compound, symmetry, system, method, result
C2MoZr, #123, -, DFT (PBEsol), DOS within ~0.2 eV of EF 0.416 states/eV per atom; mean carrier speed at the Fermi energy 6.371 10⁵ m/s; Voigt–Reuss–Hill shear modulus 189.0 GPa; Young's modulus E in the Hill approximation 465.6 GPa; second-order elastic constant C11 508.1 GPa; second-order elastic constant C12 234.8 GPa
3R-S2Ta, -, -, DFT (PBE), DOS within ~0.2 eV of EF 0.733 states/eV per atom; mean carrier speed at the Fermi energy 2.770 10⁵ m/s
Cd3WS6, Fm-3m, -, WC, DOS within ~0.2 eV of EF 0.813 states/eV per atom
CoSb, #194, cell parameters taken from CoAs, DFT-LDA, DOS within ~0.2 eV of EF 0.429 states/eV per atom; mean carrier speed at the Fermi energy 6.915 10⁵ m/s; maximum local spin moment 0.000 μB
ordered Zr0.5Ti0.5Se2, #10, +0.75% (100) biaxial strain, PBE+D3(BJ), DOS within ~0.2 eV of EF 0.206 states/eV per atom; strain energy per atom 0.867 meV per atom; average of the two in-plane principal stresses (tension taken as positive) 0.939 GPa
AuGaSeTe, R3m, -, TPSS, DOS within ~0.2 eV of EF 0.180 states/eV per atom; mean carrier speed at the Fermi energy 4.033 10⁵ m/s
O6Pb2RuSn, #123, -, DFT (PBEsol), DOS within ~0.2 eV of EF 0.416 states/eV per atom
SrCaNbTiO6, F-43m, -, DFT (PBEsol), DOS within ~0.2 eV of EF 0.204 states/eV per atom
Ni2PtSi4Ti, #6, +0.8% (001) biaxial strain, r2SCAN meta-GGA, DOS within ~0.2 eV of EF 0.310 states/eV per atom
Pt3SbSnZn3, #25, -, revPBE, DOS within ~0.2 eV of EF 0.291 states/eV per atom
Al6NbTi, #65, -1.5% [100] uniaxial strain, LDA (VWN), DOS within ~0.2 eV of EF 0.313 states/eV per atom
NbMo, Cmmm, -, DFT (PBEsol), DOS within ~0.2 eV of EF 0.598 states/eV per atom; mean carrier speed at the Fermi energy 7.842 10⁵ m/s